DFT results

PBEsol predicts that A15 V3Pt (Pm-3n, cubic) has a lowest optical phonon frequency at Γ (imaginary shown as negative) of 92.64 cm^-1.

PBEsol predicts that calcium magnesium arsenide (CaMg2As2) (P-3m1, trigonal) has a lowest optical phonon frequency at Γ (imaginary shown as negative) of 110.6 cm^-1, an orientation-averaged phonon thermal conductivity at 300 K of 5.814 W/m·K, an in-plane (⊥ c) lattice thermal conductivity at 300 K of 6.069 W/m·K, a lattice thermal conductivity parallel to c (300 K) of 5.302 W/m·K and a lattice thermal conductivity (κxx + κyy + κzz)/3 at 300 K with one isotope per element of 5.880 W/m·K.